DFT results

MgCd5S6 (space group C2/m) by r²SCAN => crystal density 5.419 g/cm3, mean nearest-neighbour distance 2.673 Å, a 6.638 Å, lattice constant b 11.49 Å, c 6.636 Å, β angle of the conventional unit cell 109.5 deg